| formula | symmetry | case | functional | remark | result |
|---|---|---|---|---|---|
| hydroxylated α-Al2O3(0001), with 15.3 bridging OH per nm² | - | band of the Al-O stretch of OH bonded to two Al (mixed with the bend of OH bonded to two Al; one mode per cell) at the reacting site after the step O-H* + (O)2HfCl2* → (O)3HfCl* + HCl (earlier: HfCl4 binds at O-H and loses Cl as HCl, then the grafted group loses Cl as HCl to another O-H), 1.4 nm² cell | GGA-PBEsol | such values missed their lab check in r2SCAN+rVV10; the product may have lower forms; less sure, as it couples to atoms that were held | harmonic vibrational wavenumber ν̃ 682 cm-1 |
| amorphous In-Ga-Zn oxide (In:Ga:Zn = 1:3:6) | - | Zn atom (neighbours O at 1.91, 1.99, 2.00 and 2.07 Å; nearest metal Ga at 2.96 Å; 2.43 Å from the defect) at interstitial H (charge +1; as a hydroxyl; nearest metals Zn at 2.3 Å, Zn at 2.4 Å, Zn at 2.5 Å, Zn at 2.6 Å and In at 2.8 Å) | r²SCAN | such values missed their lab check; a learned potential made the glass; includes a lasting rearrangement of the glass | zinc-67 quadrupolar coupling C_Q 15.5 MHz; quadrupolar asymmetry 0.36 |
| β-Ga2O3(010), hydroxylated, terminal OH 5.8 nm⁻², bridging OH 5.8 nm⁻² | - | reaction OH* + HCOOH → O2CH* + H2O (surface group's replacement), 1.37 nm² cell | r2SCAN+rVV10 | not checked against measurements | adsorption energy prior to reaction, negative for binding -1.18 eV; reaction energy after desorption of the gaseous product, relative to the separated reactants -0.46 eV; E(separated products, best site found) − E(separated reactants) -0.57 eV; energy of the adsorbed products relative to the separated reactants, before desorption -1.23 eV; energy needed to release the adsorbed product into the gas phase 0.77 eV |
| α-quartz silicon dioxide | P3221 | complex formed by hafnium on the silicon site and interstitial hydrogen (Hf_Si–H_i), in its lowest form at each charge | HSE | not checked against measurements | V_rel (q = -1, E_F = VBM) 29.4 Å^3; relaxation volume in charge state -1 with the Fermi level at the conduction band minimum 12.5 Å^3; gradient of formation energy against tensile biaxial strain, (001) plane, charge -1, p-type limit (E_F at VBM) -89 meV/%; lowest slope of formation energy vs. tensile strain among defect orientations, uniaxial stress along [100], charge -1, Fermi level at the valence band maximum -73 meV/%; max. dE_f/dε over orientations (uniaxial stress ∥ [100], tensile ε > 0, q = -1, E_F = E_VBM) -9 meV/% |
| β-trisilicon tetranitride | - | complex formed by aluminum on the silicon site and a silicon-on-nitrogen antisite defect (Al_Si–Si_N), on the N site with 3 Si neighbours at a mean 1.73 Å, net spin 1 μB at charge +3 and 0 μB at charge +2, in a metastable form at charge +2 | HISS | one charge is never the lowest (negative U); this method missed its lab check | trap level E_t − E_v (+3/+2) 1.13 eV; trap depth E_c − E_t (+3/+2) 5.50 eV |
| Co(0001) (clean) | - | band of the skeletal bend at C bonded to two C, Co and N (the 3rd highest in wavenumber of 3 such; one mode per cell) at the reacting site after the step aniline → NHPh* + H* (aniline dissociates at a bond to H), 0.8 nm² cell | GGA-PBEsol | not checked against measurements; the product may have lower forms | out-of-plane IR intensity per cell 0.4 km/mol |
| the reaction Rh(EtCp)(chd)* → Rh(cyclo[C(CHCH3)CHCHCHCH])(chd)* + H* on Rh(100) | - | chd: 1,3-cyclohexadiene | RPBE//rev-vdW-DF2 | this method puts whole depositions too far uphill; a bond is so stretched that an adsorbate may be little more than its pieces; an adsorbate's ring lies on the surface, and has nearly left its metal | reaction energy with each species adsorbed separately -1.83 eV |
| Re(0001) (clean surface) | - | C atom (in C3H9Si; bonded to 3 H and Si, and to Re of the surface) of the adsorbed product of the step SiMe3(NMe2) → SiMe3* + NMe2*, coverage 0.95 per nm² | PBEsol ΔSCF on r2SCAN+rVV10 geometries | its lab check passed, but had no case like this; the product may have lower forms | E_B(C 1s) (E_F = 0, calibrated to one experimental line) 283.75 eV |
| InGaZnO4 (amorphous, surface OH: 6.9 nm⁻²) | - | band of the bend of OH bonded to two Zn (mixed with the bend of OH bonded to Ga; the higher in wavenumber of 2 such; one mode per cell) at the reacting site after the step O-HfCl3* + H2O → O-HfCl2(OH)* + HCl (earlier: HfCl4 binds at O-H and loses Cl as HCl), 1.2 nm² cell | r2SCAN+rVV10 | not checked against measurements; one small patch, and a learned potential made the glass; other bonds also changed, which the equation doesn't show; the product may have lower forms | out-of-plane IR intensity per cell 0.0 km/mol |
| wurtzite zinc(II) oxide | P63mc | complex formed by indium on the zinc site and the zinc vacancy (In_Zn–V_Zn), in its lowest form at each charge | HSEsol | not checked against measurements | V_rel (q = -1, E_F = VBM) 4.1 Å^3; relaxation volume in charge state -1 with the Fermi level at the conduction band minimum 1.7 Å^3; gradient of formation energy against tensile biaxial strain, (001) plane, charge -1, p-type limit (E_F at VBM) -143 meV/%; strain sensitivity of the charged-state formation energy at the VBM, q = -1, uniaxial tensile stress along [100], signed per unit tensile strain -39 meV/% |
| S added to a Ga dangling bond backed by two As and one O, near the interface between Al2O3 and the cation-terminated (001) face of In0.5Ga0.5As | - | 0.4 Å into the In0.5Ga0.5As from interface 1, the upper cation-terminated (001) face of In0.5Ga0.5As against Al2O3 | HSE | one site in one model; shallow levels aren't counted; a lower structure may be missing; the passivant also bonds to other atoms | stable charge state at the VBM of In0.5Ga0.5As 1 e; most stable defect charge when the Fermi energy is at the bottom of the In0.5Ga0.5As conduction band -1 e |
| Y-V co-doped Pbcn HfO2 (6.25 cat.% Y, 6.25 cat.% V) | - | stress-free, one quasi-random Hf28Y2V2O64 cell | LDA | not checked against measurements | relative energy with respect to the ferroelectric Pca2_1 phase 87.0 meV per formula unit |
| single magnesium atom on the (211) face of tungsten | - | - | transition-state theory on PBEsol | the same calculation in r2SCAN+rVV10 missed its lab check on barriers | single-path hopping rate in the second most favourable direction at 25 °C 7.8e-07 s⁻¹; single-path hopping rate in the second most favourable direction at 100 °C 0.0050 s⁻¹; single-path hopping rate in the second most favourable direction at 250 °C 110 s⁻¹; single-path hopping rate in the second most favourable direction at 400 °C 28000 s⁻¹ |
| otherwise clean α phase of the c(4×4) reconstruction of GaAs(001) | - | reaction H2(g) + CH3* → H* + CH4(g) (exchange with a surface group; the molecule's H atom bonds to the surface group's C atom, and the rest of the molecule stays on the surface) at a surface Ga atom, a neighbouring As bears H, the dimer is the middle one of its block, 1.28 nm² cell | rev-vdW-DF2//r2SCAN+rVV10 | not checked against measurements | activation energy with respect to the adsorbed reactant 1.66 eV; E_TS relative to separated reactants 1.61 eV; E_b,rev referenced to the adsorbed products 1.22 eV; E_a,overall incl. desorption (largest energy increase from any state to a later one) 1.66 eV |
| Bi_3 cluster on the clean RuAl(110) surface | - | lowest form found, unreacted with the surface | RPBE | the same calculation in r2SCAN+rVV10 missed its lab check | energy gain per atom on clustering of isolated adatoms (positive if clustering is favourable) 0.03 eV; E_(N−1) + E_1 − E_N (adsorbed clusters and isolated adatom) 0.04 eV; E_b = (E_slab + n E_atom − E_cluster/slab)/n 3.25 eV |
| amorphous In-Ga-Zn oxide (In:Ga:Zn = 1:4:1) | - | Ga atom (bonded to 4 O at 1.82 to 1.88 Å) (the highest in coupling of 3 such), defect-free, quenched sample 3 | LAK on r2SCAN geometries | such values missed their lab check; a learned potential made the glass | quadrupole interaction constant C_Q of the ⁷¹Ga nucleus 20.9 MHz |
| reaction NbH3Cp2* → NbH2Cp2* + H* on Si-terminated NbSi2(10-12) precovered with 4.9 I per nm² | - | 2.05 nm² cell | RPBE//rev-vdW-DF2 | the surface itself rearranges; the reactant is unbound in this method, so this means little | activation energy (E_a) relative to the adsorbed reactant state 0.89 eV |
| clean Ge(111)-(2×2) with adatoms | - | reaction H2Se(g) → SeH* + H* (dissociative adsorption; SeH goes to the Ge adatom and H to the Ge rest atom) at an adatom and the nearest rest atom (bare Ge and bare Ge), 1.66 nm² cell | r2SCAN+rVV10 | - | Se-Ge internuclear distance across the new bond in the optimized product structure 2.39 Å; H-Ge internuclear distance across the new bond in the optimized product structure 1.54 Å |
| reaction Ru(CH2CHCH2)2(cod)* + O* → Ru(cyclo[CCH2CH2CHCHCH2CH2CH])(CH2CHCH2)2* + OH* on Ru(0001) precovered with 7.5 O per nm² | - | 1.59 nm² cell, cod: 1,5-cyclooctadiene | rev-vdW-DF2 | this method missed its lab check on clean surfaces' barriers; the barrier may be too high, as the path starts above the reactants' lowest state | barrier height from the separately adsorbed reactants 1.93 eV |
| wurtzite GaN with Ca on 8.33% of the cation sites and Nb on 4.17% of the cation sites | - | stress-free, one quasi-random Ga42Ca4Nb2N48 cell | r2SCAN+rVV10 | - | average Bader charge of Ga 1.65 e; average Bader charge of Ca 1.45 e; average Bader charge of Nb 2.35 e; average Bader charge of N -1.67 e |
| Al(CH3)3 adsorbed on the Mo(110) surface precovered with 8.0 × 10^14 Cl atoms/cm² | - | 1.12 nm² cell | rev-vdW-DF2 | this method missed its lab check on clean surfaces; an adsorbed state may be short-lived; it binds differently on the clean surface | ΔE_ads relative to the clean surface (positive = weaker adsorption) 1.36 eV |
| rhombohedral LaAlO3 | R-3c | interstitial As | r2SCAN with HSE06 band edges | a lower state may be missing; the guest may have taken a host atom's site; not converged with the cell's size; r2SCAN misplaces the host's 4f levels; the host's gap may be too narrow | trap level E_t − E_v (−1/−3) 4.29 eV; trap depth E_c − E_t (−1/−3) 1.03 eV |
| MgZn7Se8 | F-43m | germanium on the selenium site (Ge_Se), an ordered alloy, on the 16e site with 4 Zn neighbours at a mean 2.47 Å | DD-RSH-CAM | - | emission FWHM at 300 K for hole capture in charge state -1 0.37 eV |
| (2×1)-reconstructed Si0.5Ge0.5(100) surface with each dimer atom terminated by one hydrogen atom | - | etch step (*Ge)(*Si)(*SiH)GeF + HF(g) → (*Ge)(*SiH)GeF2 + *SiH (HF breaking the Ge-Si back bond), at the Ge that starts bonded to F at 1.77, Si at 2.40, Si at 2.46 and Ge at 2.44 Å, whose 2.40 Å bond breaks, 1.22 nm² cell | HSE06-D3(BJ)//r2SCAN+rVV10 with a ωB97M-V cluster correction | r2SCAN+rVV10 missed its lab check on barriers; one random arrangement of the alloy | reaction barrier measured from the adsorbed initial state 2.10 eV; TS energy relative to isolated reactants 1.57 eV; reverse barrier height 1.65 eV |
| parallel-plate capacitor of wurtzite-type AlN(0001) with both Pt(111) plates grounded | - | 8 cation planes thick, fcc Pt strained to fit the film, single domain, with 1/3 F added for each outermost cation at its top interface, polarized toward the top interface | LDA on r2SCAN+rVV10 geometries | not checked against measurements; an electrode reconstructed; an electrode reconstructed in the reference capacitor | Δ(E_CBM − E_F) at the top interface relative to the stoichiometric termination -0.53 eV |
| cubic diamond (carbon) | - | complex formed by substitutional nitrogen and a carbon vacancy (N_C–V_C), net spin 0 μB at charge +1 and 1 μB at charge 0 | HSE | may be a broken-symmetry spin state; such energies were too low in their lab check | vertical emission energy for radiative electron capture at charge state +1 4.30 eV; Franck-Condon photoionization energy for electron release from charge 0 4.55 eV; vertical luminescence energy for valence-band hole capture, initial defect charge 0 0.75 eV; E_opt (vertical), hole photoionization to the valence band from charge +1 0.99 eV |
| clean GaN(10-10) | - | Hf atom (bonded to 4 Cl, and to 2 N of the surface) of intact adsorbed HfCl4, coverage 1.01 per nm² | r2SCAN ΔSCF on r2SCAN+rVV10 geometries | not checked against measurements; less sure for a transition metal in a compound | Hf 4f7/2 initial-state shift vs. Hf bound to 4 Cl in HfCl4(g) -0.11 eV |
| decomposition of *Ir(CH2CHCH2)3 to *Ir(CH2CHCH2)2 and *CH2CHCH2 on CO-modified Ir(211) (CO coverage 7.7 nm⁻²) | - | 1.82 nm² cell | rev-vdW-DF2 | this method missed its lab check on clean surfaces' barriers | activation energy (E_a) relative to the adsorbed reactant state 0.37 eV; coverage-induced shift of the transition-state energy from its clean-surface value, both relative to the gas phase 3.18 eV |
| free-standing (-111) slab of monoclinic (P21/c) Hf0.5Zr0.5O2 with 6 cation layers | - | Hf and Zr in alternate planes, 2×1 cell, bare, doped with 2 Y for Hf and 1 O vacancy per 88 Å² cell, dopants in the second cation layer | r2SCAN+rVV10 | not checked against measurements; includes a move of the O vacancy to the surface | average bond-vector distortion on doping, cation layer 1 counted from the dopant side 0.46 Å; average bond-vector distortion on doping, cation layer 2 counted from the dopant side 0.27 Å; average bond-vector distortion on doping, cation layer 3 counted from the dopant side 0.11 Å; average bond-vector distortion on doping, cation layer 4 counted from the dopant side 0.05 Å; average bond-vector distortion on doping, cation layer 5 counted from the dopant side 0.02 Å; average bond-vector distortion on doping, cation layer 6 counted from the dopant side 0.01 Å |
| interstitial N2 in amorphous Ga-Zn-O (Ga:Zn = 1:2) | - | mean over sites beside voids | DD-PBE0 | a learned potential made the glass; not checked against measurements; a lower hop is often missed; one hop doesn't show how mobile it is | lowest activation barrier ΔE‡ for single-step N2 migration (charge 0) 1.63 eV |
| Si-backed O dangling bond (one Si neighbour) near the SiO2/Si(111) interface | - | 4.2 Å into the amorphous SiO2 from interface 1 | r²SCAN | one site in one model; shallow levels aren't counted; the defect moves or rebonds away from this site; its rebonding leaves an atom further out short of a bond | equilibrium charge state for any Fermi level position in the Si gap 0.00 e |
| Nb_Pd in a penta-PdSe2 single layer without substrate | - | - | rev-vdW-DF2 | the same atoms are lower as another defect; such values missed their lab check | trap level E_t − E_v (0/−1) 1.19 eV; trap depth E_c − E_t (0/−1) 0.20 eV; vacuum-aligned ε(0/-1) -4.41 eV; trap level E_t − E_v (−1/−2) 2.43 eV; trap depth E_c − E_t (−1/−2) -1.04 eV; vacuum-aligned ε(-1/-2) -3.17 eV |